BeHgP in P63/mmc, no. 194 by MACE-MPA-0 (machine-learned potential) → formation energy per atom 0.1 eV atom⁻¹
Ir2La2LiMgSi4 in C222, no. 21 by DFT-HSE06 (remark: doubtful: it includes the strain energy of another functional's geometry) → formation energy per atom -0.8 eV atom⁻¹